At the ωB97M-V//ωB97X-D3(BJ) level, gaseous Zr(NH2)(NMe2) (name: amido(dimethylamido)zirconium) (remark: not checked against measurements) shows an anion VDE of 0.55 eV.